crystal & system & functional & remark & result \\
\hline
sublimation Y2(C4H14NSi2)6(s) → Y2(C4H14NSi2)6(g) (C4H14NSi2 has SMILES C[SiH](C)[N-][SiH](C)C) & molecular crystal, space group P-1, Z = 2 in the primitive cell & PBE0-D4//rev-vdW-DF2 & the same calculation in rev-vdW-DF2 missed its lab check on differences between like compounds & sublimation energy excluding zero-point and thermal contributions 169.5 kJ/mol; molar enthalpy of sublimation at T = 298 K 167.4 kJ/mol; static sublimation energy (D4 dispersion term only) 209.0 kJ/mol \\
bulk solid Zr(C5H5)2Cl2 & molecular crystal, space group P-1, Z = 4 in the primitive cell & r2SCAN+rVV10//rev-vdW-DF2 & the same calculation in rev-vdW-DF2 missed its lab check on differences between like compounds & sublimation energy excluding zero-point and thermal contributions 116.1 kJ/mol; molar enthalpy of sublimation at T = 298 K 110.8 kJ/mol \\
solid Co(tmeda)(hfac)2 & molecular crystal, space group P21/c, Z = 4 in the primitive cell & rev-vdW-DF2 & this method missed its lab check on differences between like compounds; this functional's sublimation energies depend on the pseudopotentials & sublimation energy excluding zero-point and thermal contributions 130.6 kJ/mol; ΔH_sub(298 K) estimated as ΔE_static − 2RT 125.6 kJ/mol; negative of the intermolecular lattice energy 139.1 kJ/mol; energy change on relaxing an isolated molecule from its crystal geometry -8.5 kJ/mol \\
the sublimation Al2(C4H11N2)2(Me)4(s) → Al2(C4H11N2)2(Me)4(g) (C4H11N2 has SMILES CC(C)(C)N[NH-]) & molecular crystal, space group Pca21, 4 formula units per primitive cell, hypothetical packing copied from the Ga analogue, an ordered model of a disordered crystal & r2SCAN-D4//rev-vdW-DF2 & the same calculation in rev-vdW-DF2 missed its lab check on differences between like compounds & sublimation energy excluding zero-point and thermal contributions 108.2 kJ/mol; ΔH_sub(298 K) estimated as ΔE_static − 2RT 103.2 kJ/mol; static sublimation energy (D4 dispersion term only) 72.4 kJ/mol \\